- anatase TiO2 with 1 Mg for Ti and 1 W for Ti in 8 formula units, lowest arrangement found, stress-free, space group P-42m: r²SCAN+rVV10 (remark: not checked against measurements) O weight at the valence band maximum (VBM) 0.97, proportion of the conduction band edge derived from titanium states 0.98
- Sr-site-substituted SrTiO3 in the perovskite structure (4 Ca per 8 f.u.), pseudomorphic (110) film on SrRuO3, one SQS supercell, P1 symmetry: r²SCAN+rVV10 (remark: not checked against measurements; functionals give different space groups; for one orientation of the dopants) O weight at the valence band maximum (VBM) 0.98, proportion of the conduction band edge derived from titanium states 0.94
- anatase TiO2 with 1 Dy for Ti and 1 F for O in 8 formula units, lowest arrangement found, stress-free, space group Cm: r²SCAN+rVV10 (remark: not checked against measurements; the anatase cell is probably only metastable; 4f levels left out) O weight at the valence band maximum (VBM) 0.94, proportion of the conduction band edge derived from titanium states 0.98
- Al-substituted perovskite SrTiO3 (1 Al_Ti + 1 H_i per 4 f.u.), most stable configuration found, fully relaxed cell, P1 symmetry: r²SCAN+rVV10 (remark: not checked against measurements) O weight at the valence band maximum (VBM) 0.97, proportion of the conduction band edge derived from titanium states 0.95
- Al-substituted rutile TiO2 (8-f.u. supercell, 2 Al_Ti, 1 oxygen vacancy), lowest-energy configuration found, (101) film under -1% biaxial strain, space group P1: r²SCAN+rVV10 (remark: not checked against measurements) O weight at the valence band maximum (VBM) 0.98, proportion of the conduction band edge derived from titanium states 0.89, proportion of the conduction band edge derived from oxygen states 0.09
- rutile TiO2 with 1 Be for Ti and 1 O vacancy in 8 formula units, lowest arrangement found, stress-free, space group P1: r²SCAN+rVV10 (remark: not checked against measurements) O weight at the valence band maximum (VBM) 0.96, proportion of the conduction band edge derived from titanium states 0.94, proportion of the conduction band edge derived from oxygen states 0.06
- perovskite BaSnO3, (001) film at 0% biaxial strain, space group Pm-3m: r²SCAN+rVV10 (remark: not checked against measurements) O weight at the valence band maximum (VBM) 0.99, proportion of the conduction band edge derived from tin states 0.70, proportion of the conduction band edge derived from oxygen states 0.29
- rutile-structured TiO2 with Ti-site co-substitution of 2 Sc and 1 Mo per 8-f.u. supercell, most stable configuration found, fully relaxed cell, orthorhombic Imm2: r²SCAN+rVV10 (remark: not checked against measurements) O weight at the valence band maximum (VBM) 0.99, proportion of the conduction band edge derived from molybdenum states 0.41, proportion of the conduction band edge derived from titanium states 0.40, proportion of the conduction band edge derived from oxygen states 0.17
- layered Ruddlesden-Popper perovskite Sr3Ti2O7, epitaxial (001) film, -0.5% in-plane biaxial strain, I4/mmm symmetry: r²SCAN+rVV10 (remark: not checked against measurements) O weight at the valence band maximum (VBM) 0.98, proportion of the conduction band edge derived from titanium states 0.94
- anatase TiO2 with 5 Ti replaced by Hf in a supercell of 8 formula units, one SQS supercell relaxed to zero stress, P2 symmetry: r²SCAN+rVV10 (remark: not checked against measurements) O weight at the valence band maximum (VBM) 0.97, proportion of the conduction band edge derived from titanium states 0.80, proportion of the conduction band edge derived from hafnium states 0.16
- Ce-doped rutile TiO2 (2 Ce replacing Ti in 8 formula units), one SQS supercell relaxed to zero stress, P1 symmetry: r²SCAN+rVV10 (remark: not checked against measurements; the rutile cell is partly reconstructed) O weight at the valence band maximum (VBM) 0.95, proportion of the conduction band edge derived from cerium states 0.96
- MgO/BeO superlattice (rock salt, (001) orientation), m = 7 and n = 1 cation layers, stress σ = 0, P21: r²SCAN+rVV10 (remark: not checked against measurements; functionals give different space groups) O weight at the valence band maximum (VBM) 0.97, proportion of the conduction band edge derived from oxygen states 0.50, proportion of the conduction band edge derived from magnesium states 0.39, proportion of the conduction band edge derived from beryllium states 0.11
- perovskite CaTiO3:Ga,F (1 Ga_Ti + 1 F_O per 8 f.u.), most stable configuration found, fully relaxed cell, P1 symmetry: r²SCAN+rVV10 (remark: not checked against measurements) O weight at the valence band maximum (VBM) 0.94, proportion of the conduction band edge derived from titanium states 0.94, proportion of the conduction band edge derived from oxygen states 0.05
- rutile TiO2 with 1 Pb for Ti and 1 O vacancy in 16 formula units, lowest arrangement found, stress-free, space group Cm: r²SCAN+rVV10 (remark: not checked against measurements; the rutile cell is partly reconstructed; the rutile cell can't hold a distortion that may lower it) O weight at the valence band maximum (VBM) 0.97, proportion of the conduction band edge derived from titanium states 0.95, proportion of the conduction band edge derived from oxygen states 0.05
- perovskite SrTiO3 with 1 La for Sr and 1 Al for Ti in 4 formula units, lowest arrangement found, (111) film at -2% biaxial strain, space group P1: r²SCAN+rVV10 (remark: not checked against measurements; for one orientation of the dopants) O weight at the valence band maximum (VBM) 0.97, proportion of the conduction band edge derived from titanium states 0.95
- perovskite SrTiO3 with 6 Ca for Sr in 8 formula units, one quasi-random cell, stress-free, space group P42mc: r²SCAN+rVV10 (remark: not checked against measurements) O weight at the valence band maximum (VBM) 0.95, proportion of the conduction band edge derived from titanium states 0.94